Simulation summary

At the vdW-DF2 level, BaSrAu2Sn2 (Imm2) (remark: doubtful: it includes the strain energy of another functional's geometry) shows an alloy formation enthalpy from the P63/mmc parent compounds BaAuSn and SrAuSn of 9.002 meV atom⁻¹.